Simulation summary

formula  symmetry  functional  result
hexagonal Ta2BP  P6_3/mmc  r²SCAN  imaginary part of the interband dielectric function at 3 eV 14; imaginary part of the interband dielectric function at 5 eV 14
tetragonal SnNb4Ta3  P4/mmm  r²SCAN  imaginary part of the interband dielectric function at 0.5 eV 75; imaginary part of the interband dielectric function at 0.75 eV 50; imaginary part of the interband dielectric function at 1 eV 52; imaginary part of the interband dielectric function at 1.25 eV 41; imaginary part of the interband dielectric function at 1.5 eV 32; imaginary part of the interband dielectric function at 2 eV 19